Computed values

crystal  symmetry  case  functional  calculated widest DOS gap near the Fermi level EF [eV]  calculated HOMO-LUMO gap [eV]  experimental value
Si4C3Ge  Pmc21  neutral Ge vacancy, 32-atom cell  DD-r²SCANH  0.765  0.000  -
alpha-As2Te3  -  point defect Y_Te (site 3 of 3), substitution level 1/18  rVV10  0.321  0.000  undoped As2Te3 (monoclinic, C2/m): band gap 1.0 eV (0 K)